{"formula": "interstitial Cu inside the layer in free-standing monolayer InSe", "xc": "dielectric-dependent range-separated hybrid r²SCAN", "remark": "depends on the cell's size; the same atoms are lower as another defect; such values missed their lab check", "acceptor ionization energy (0/-) [eV]": 2.56, "E_c − ε(0/-) [eV]": 0.62, "ε(0/-1) − E_vac [eV]": -4.38}
{"formula": "baddeleyite (ZrO2)", "case": "Ti on the Zr site (Ti_{Zr}), in its lowest form at each charge", "xc": "HSE06 hybrid DFT", "remark": "not checked against measurements", "ε(-/2-) − E_v [eV]": 5.17, "pressure coefficient of the (-1/-2) transition level relative to the valence band maximum [meV/GPa]": 27, "pressure derivative of the (-1/-2) level depth below the conduction-band minimum [meV/GPa]": -30}
{"formula": "β-Si3N4", "case": "Ta on the Si site (Ta_{Si}), net spin 1 μB at charge 0 and 0 μB at charge -1", "xc": "r2SCAN meta-GGA", "remark": "the spin is unsure; this method missed its lab check", "acceptor ionization energy (0/-) [eV]": 3.68, "E_c − ε(0/-) [eV]": 1.30}
{"formula": "wurtzite GaN", "sg": "P63mc", "case": "Cu on Ga's site, in its lowest form at each charge", "xc": "r2SCAN meta-GGA", "remark": "not checked against measurements", "ε(+/0) − E_v [eV]": 0.23, "pressure coefficient of the (+1/0) transition level relative to the valence band maximum [meV/GPa]": -1, "pressure derivative of the (+1/0) level depth below the conduction-band minimum [meV/GPa]": 36}
{"formula": "Br substituting for S in free-standing monolayer 1T-ZrS2", "xc": "r²SCAN+rVV10", "remark": "a shallow level, mostly set by the cell's size; depends on the cell's size; such values missed their lab check", "ε(+/0) − E_v [eV]": 1.33, "donor ionization energy (+/0) [eV]": 0.21, "ε(+1/0) − E_vac [eV]": -5.47}
{"formula": "CuAu-ordered GaAlAs2", "sg": "P-4m2", "case": "Cl on As's site, an ordered alloy", "xc": "G0W0 from r²SCAN + r²SCAN relaxation energies", "remark": "not converged with the cell's size; not checked against measurements", "ε(2+/0) − E_v [eV]": 1.33}
{"formula": "nitrogen incorporated in place of oxygen in the amorphous InGaZnO4 network", "case": "at an O site originally bonded to Zn at 1.91 Å, In at 2.16 Å, In at 2.16 Å, In at 2.29 Å", "xc": "r2SCAN meta-GGA", "remark": "a learned potential made the glass; not checked against measurements, and a related check on crystals missed; one site in one model", "ε(+/-) − E_v [eV]": 0.40}
{"formula": "O-on-N defect in suspended monolayer β-ZrNCl", "xc": "r²SCAN+rVV10 + SOC", "remark": "a shallow level, mostly set by the cell's size; depends on the cell's size; such values missed their lab check", "ε(+/0) − E_v [eV]": 1.86, "donor ionization energy (+/0) [eV]": 0.33, "ε(+1/0) − E_vac [eV]": -5.08}
{"formula": "α-Al2O3", "sg": "R-3c", "case": "interstitial N", "xc": "DD-RSH-CAM", "remark": "a lower state may be missing; the host's gap may be too wide; this method missed its lab check", "ε(3+/+) − E_v [eV]": 3.69, "E_c − ε(3+/+) [eV]": 6.29, "ε(+/0) − E_v [eV]": 3.71, "donor ionization energy (+/0) [eV]": 6.27, "acceptor ionization energy (0/-) [eV]": 5.28, "E_c − ε(0/-) [eV]": 4.70}
{"formula": "C", "sg": "Fd-3m", "case": "interstitial Mo atom (Mo_{i})", "xc": "G0W0 from r²SCAN + r²SCAN relaxation energies", "remark": "a lower state may be missing; not converged with the cell's size; less sure for a partly filled d or f shell; the host's gap may be too narrow; not checked against measurements", "ε(+/0) − E_v [eV]": 1.10, "acceptor ionization energy (0/-) [eV]": 5.22}
{"formula": "ferroelectric LiNbO3", "case": "interstitial Ru atom (Ru_{i})", "xc": "HSE06 hybrid DFT", "remark": "a lower state may be missing; less sure for a partly filled d or f shell; an unsure finite-size correction; the carriers may be the host's own; a charge may not be stable; the host's gap is unsure; this method missed its lab check", "ε(6+/5+) − E_v [eV]": 0.41, "E_c − ε(6+/5+) [eV]": 4.82}
{"formula": "Si", "case": "As at a substitutional site next to Se at a substitutional site (As_{Si}–Se_{Si}), net spin 0 μB at charge +1 and 1 μB at charge 0", "xc": "r2SCAN meta-GGA", "remark": "depends on the cell's size; this method missed its lab check", "ε(+/0) − E_v [eV]": 0.65, "donor ionization energy (+/0) [eV]": 0.12}
{"formula": "2H-MoSe2", "sg": "P63/mmc", "case": "interstitial Zn atom (Zn_{i})", "xc": "HSE06 hybrid DFT", "remark": "a lower state may be missing; this method missed its lab check", "ε(2+/+) − E_v [eV]": 0.51, "E_c − ε(2+/+) [eV]": 0.90, "ε(+/0) − E_v [eV]": 0.81, "donor ionization energy (+/0) [eV]": 0.60}
{"formula": "h-BN", "sg": "P63/mmc", "case": "Mg on the B site (Mg_{B})", "xc": "r²SCAN+rVV10 with HSE06 band edges", "remark": "the host's gap may be too narrow; this method missed its lab check", "ε(+/0) − E_v [eV]": 1.25, "donor ionization energy (+/0) [eV]": 4.27, "acceptor ionization energy (0/-) [eV]": 2.23, "E_c − ε(0/-) [eV]": 3.28}
{"formula": "In3AlAs4", "sg": "P-43m", "case": "interstitial Si atom (Si_{i}), an ordered alloy", "xc": "G0W0 from r²SCAN + r²SCAN+rVV10 relaxation energies", "remark": "a lower state may be missing; spin-orbit coupling matters here, and is left out; not converged with the cell's size; not checked against measurements", "ε(2+/0) − E_v [eV]": 1.01}
{"formula": "N-for-O substitution in amorphous In-Zn oxide with 2 In to every 1 Zn", "case": "at an O site originally bonded to Zn at 1.98 Å, In at 2.12 Å, In at 2.12 Å, In at 2.59 Å", "xc": "HSE06 hybrid DFT", "remark": "a learned potential made the glass; not checked against measurements, and a related check on crystals missed; one site in one model", "ε(+/-) − E_v [eV]": 1.39}
{"formula": "interstitial Ru atom in organosilicate glass (SiCOH) with 25% CH2 bridges", "case": "mean over cells' lowest sites", "xc": "DD-PBE0 on r²SCAN geometries", "remark": "not checked against measurements; the glass is a bond-switching model; charge or spin leaves the guest in some cells; an electronic state is unsure", "ε(3+/2+) − E_v [eV]": 0.15}
{"formula": "Se-for-W substitution in a suspended 2H Janus WSSe monolayer", "xc": "rev-vdW-DF2", "remark": "such values missed their lab check", "ε(+/0) − E_v [eV]": 0.00, "donor ionization energy (+/0) [eV]": 1.75, "ε(+1/0) − E_vac [eV]": -5.64, "acceptor ionization energy (0/-) [eV]": 1.24, "E_c − ε(0/-) [eV]": 0.50, "ε(0/-1) − E_vac [eV]": -4.40}
{"formula": "monoclinic HfO2", "sg": "P21/c", "case": "N on O's site next to interstitial H, in its lowest form at each charge", "xc": "r2SCAN meta-GGA", "remark": "not checked against measurements", "ε(2+/0) − E_v [eV]": 0.75, "pressure coefficient of the (+2/0) transition level relative to the valence band maximum [meV/GPa]": -5, "pressure derivative of the (+2/0) level depth below the conduction-band minimum [meV/GPa]": 11}
{"formula": "alpha-quartz SiO2", "sg": "P3221", "case": "Be on Si's site, in its lowest form at each charge", "xc": "HSEsol", "remark": "not checked against measurements", "ε(-/2-) − E_v [eV]": 3.44, "pressure coefficient of the (-1/-2) transition level relative to the valence band maximum [meV/GPa]": -48, "pressure derivative of the (-1/-2) level depth below the conduction-band minimum [meV/GPa]": 152}
{"formula": "fluorine adatom on a free-standing trigonal-prismatic (2H) WSe2 monolayer", "xc": "r²SCAN+rVV10", "remark": "such values missed their lab check", "ε(+/0) − E_v [eV]": -0.04, "donor ionization energy (+/0) [eV]": 1.74, "ε(+1/0) − E_vac [eV]": -5.38, "acceptor ionization energy (0/-) [eV]": 0.56, "E_c − ε(0/-) [eV]": 1.14, "ε(0/-1) − E_vac [eV]": -4.78}
{"formula": "excess Ga atom in non-crystalline SiO2", "case": "mean over cells' lowest sites", "xc": "r2SCAN meta-GGA", "remark": "not checked against measurements; a learned potential made the glass", "ε(3+/+) − E_v [eV]": 0.44, "ε(+/0) − E_v [eV]": 4.67}
{"formula": "As2Se3", "sg": "C2/m", "case": "interstitial C atom (C_{i})", "xc": "DD-RSH-CAM", "remark": "a lower state may be missing; this method missed its lab check", "ε(2+/2-) − E_v [eV]": 0.43, "E_c − ε(2+/2-) [eV]": 0.51}
{"formula": "cubic In2O3", "case": "Tc on the In site (Tc_{In}), in its lowest form at each charge", "xc": "r2SCAN meta-GGA", "remark": "its two charges lie on unlike sites or axes; not checked against measurements", "ε(2+/+) − E_v [eV]": 0.74, "pressure coefficient of the (+2/+1) transition level relative to the valence band maximum [meV/GPa]": -7, "pressure derivative of the (+2/+1) level depth below the conduction-band minimum [meV/GPa]": 41}
{"formula": "GeSi3", "sg": "P-4m2", "case": "interstitial C atom (C_{i}), an ordered alloy", "xc": "DD-RSH-CAM", "remark": "a lower state may be missing; this method missed its lab check", "ε(+/0) − E_v [eV]": 0.18, "donor ionization energy (+/0) [eV]": 0.71}
{"formula": "YAG (Y3Al5O12)", "sg": "Ia-3d", "case": "interstitial Zn atom (Zn_{i})", "xc": "DD-RSH-CAM", "remark": "a lower state may be missing; a charge may not be stable; the host's gap may be too wide; this method missed its lab check", "ε(2+/+) − E_v [eV]": 6.75, "E_c − ε(2+/+) [eV]": 1.34, "ε(+/0) − E_v [eV]": 6.88, "donor ionization energy (+/0) [eV]": 1.21}
{"formula": "hexagonal La2O3", "case": "Bi on the La site (Bi_{La}), in its lowest form at each charge", "xc": "HSE06 hybrid DFT", "remark": "not checked against measurements", "ε(2+/0) − E_v [eV]": 1.39, "pressure coefficient of the (+2/0) transition level relative to the valence band maximum [meV/GPa]": -15, "pressure derivative of the (+2/0) level depth below the conduction-band minimum [meV/GPa]": 20}
{"formula": "an adatom of Si on free-standing monolayer 2H-WS2", "xc": "dielectric-dependent range-separated hybrid r²SCAN", "remark": "such values missed their lab check", "ε(2+/+) − E_v [eV]": 0.46, "E_c − ε(2+/+) [eV]": 2.47, "ε(+2/+1) − E_vac [eV]": -5.97, "ε(+/0) − E_v [eV]": 1.23, "donor ionization energy (+/0) [eV]": 1.70, "ε(+1/0) − E_vac [eV]": -5.20}
{"formula": "InSb", "case": "P on the In site (P_{In})", "xc": "DD-RSH-CAM", "remark": "an unsure finite-size correction; a lower state may be missing; spin-orbit coupling matters here, and is left out; this method missed its lab check", "ε(+/0) − E_v [eV]": 0.38, "donor ionization energy (+/0) [eV]": 0.05}
{"formula": "tetragonal MgF2", "case": "N on the F site (N_{F})", "xc": "G0W0 from r²SCAN + r²SCAN relaxation energies", "remark": "a charge may not be stable; the host's gap may be too narrow; not converged with the cell's size; not checked against measurements", "ε(2+/+) − E_v [eV]": 4.24}
{"formula": "HfZrO4", "sg": "P-1", "case": "interstitial Al, an ordered alloy", "xc": "HSE06 hybrid DFT", "remark": "a lower state may be missing; the host's gap may be too narrow; this method missed its lab check", "ε(3+/+) − E_v [eV]": 4.42, "E_c − ε(3+/+) [eV]": 1.02}
{"formula": "bixbyite Y2O3", "case": "N on the O site (N_{O})", "xc": "r²SCAN with HSE06 band edges", "remark": "the host's gap may be too narrow; this method missed its lab check", "ε(3+/2+) − E_v [eV]": 1.12, "E_c − ε(3+/2+) [eV]": 4.53, "ε(2+/0) − E_v [eV]": 1.60, "E_c − ε(2+/0) [eV]": 4.05, "acceptor ionization energy (0/-) [eV]": 2.46, "E_c − ε(0/-) [eV]": 3.20}